When BaInP [Pnma] is calculated with SG4 (remark: doubtful: it includes the strain energy of another functional's geometry), the formation energy is -0.75 eV per atom.